## TiW3Fe4 (space group Im-3m)
r2SCAN+Gutzwiller results
mass enhancement in the Gutzwiller approximation: 1.19

## (310)-oriented sulfur surface (space group I4₁/acd)
r2SCAN+D4 results
VBM depth below vacuum: 5.81 eV

## Mg3O2S (space group Cmcm)
r2SCAN+rVV10 results
theoretical E_g: 3.41 eV

## Co₃Ge₃Zr (space group C2/m)
r2SCAN meta-GGA results
ρ_calc: 7.55 g/cm3
decomposition energy ΔE_d (compound minus competing phases): 321 meV/atom
E_coh: 4.54 eV/atom
D(E_F): 0.52 per eV per atom

## (118)-oriented Cr₃Mn₂ surface (space group I4/mmm)
r2SCAN+rVV10 results
work function Φ: 3.86 eV

## C₂CoV₂ (space group I4/mmm)
r2SCAN meta-GGA results
shear modulus μ: 154 GPa
elastic modulus: 380 GPa

## HfLiMgNbO₆ (space group R3)
r2SCAN meta-GGA results
cell volume per atom: 11.0 Å³/atom

## Br₂CuF₁₂Nb₂ (space group P-1)
HSE06 hybrid DFT results
theoretical min. direct gap: 0.85 eV

## InGaO (space group P21/c)
r2SCAN meta-GGA results
formation energy from the elements: -1.17 eV/atom

## AlMgN₄NbW (space group Pmma)
HSE06 hybrid DFT results
theoretical E_g: 1.24 eV

## MnOsZr (space group Imma)
r2SCAN meta-GGA results
cell volume per atom: 16.3 Å³/atom

## (110)-oriented HgLi₂Se₄Sn surface (space group Pmn2₁)
r2SCAN+rVV10 results
surface energy: 0.32 J/m^2

## CsIMnO₆ (space group P2₁/m)
r2SCAN+U results
formation energy from the elements: -1.13 eV/atom

## Cd₃MgS₄ (space group I-42m)
HSE06 hybrid DFT results
theoretical min. direct gap: 2.66 eV

## B₄BeNb₂SiV₅ (space group P4/mcc)
r2SCAN meta-GGA results
cell volume per atom: 11.0 Å³/atom

## indium suboxide (space group Imma)
r2SCAN meta-GGA results
ρ_calc: 6.06 g/cm3
E_coh: 3.55 eV/atom
D(E_F): 0.07 per eV per atom
lab value: In2O (phase not stated): density = 6.99 g/cm³

## bismuth niobate (space group Cc)
r2SCAN meta-GGA results
ρ_calc: 5.57 g/cm3
decomposition energy ΔE_d (compound minus competing phases): 112 meV/atom
E_coh: 5.54 eV/atom
lab value: BiNbO4 (phase not stated): density = 7.297 g/cm³ (from XRD lattice parameters)

## Fe₃Rh₅Si₂ (space group P4/mbm)
r2SCAN meta-GGA results
cell volume per atom: 13.8 Å³/atom

## Fe₂O₄Pb (space group P2₁)
HSE06 hybrid DFT results
cell volume per atom: 15.7 Å³/atom

## Co₂GeHf (space group Fm-3m), face: (1 1 0)
the study of a magnetic slab (r2SCAN) results
increase in the most magnetic element's local moment at the surface: -0.15 μB

## AuNbSnV₅ (space group Pmm2)
r2SCAN meta-GGA results
formation energy from the elements: -0.11 eV/atom

## FeTa₂Te₆ (space group C2/m)
r2SCAN+rVV10 results
maximum local magnetic moment: 1.85 μB
saturation magnetization: 0.00 T
absolute spin polarisation at the Fermi level: 0.00 %
ferromagnetic stabilization energy relative to the lowest competing magnetic order: -9 meV per magnetic atom

## AlMnO₆Ta (space group P4₂nm)
HSE06 hybrid DFT results
formation energy from the elements: -2.54 eV/atom

## Ag₄Te₄W (space group P-1)
r2SCAN+rVV10 results
ρ_calc: 8.37 g/cm3
decomposition energy ΔE_d (compound minus competing phases): 41 meV/atom
E_coh: 3.51 eV/atom
D(E_F): 0.10 per eV per atom

## GeIn₂O₂ (space group P2₁/m)
r2SCAN meta-GGA results
theoretical E_g: 0.12 eV

## InSb (space group P42/mnm)
r2SCAN+rVV10 results
formation energy from the elements: -0.12 eV/atom
lab value: InSb (cubic, F-43m): formation enthalpy = -0.158 eV/atom (298 K)

## iron disilicide (space group Pmmn)
r2SCAN meta-GGA results
formation energy from the elements: 0.00 eV/atom
lab value: FeSi2 (Cmce): formation enthalpy = -18.6 kcal/mol (298 K)

## CoIr₂S₅ (space group P-1)
r2SCAN+rVV10 results
net magnetization: 0.12 μB/atom

## CK₃NaO₃SSe (space group P3)
HSEsol results
net magnetization: 0.00 μB/atom

## CuMn₂O₃ (space group Cm)
r2SCAN+U results
maximum local magnetic moment: 3.88 μB
saturation magnetization: 0.00 T
ferromagnetic stabilization energy relative to the lowest competing magnetic order: -89 meV per magnetic atom

## GaNbO₃ (space group P-1)
r2SCAN meta-GGA results
formation energy from the elements: -2.19 eV/atom

## (01-12)-oriented Co₂Mn₆Ti₃Zr surface (space group P3m1)
r2SCAN meta-GGA results
surface energy: 2.20 J/m^2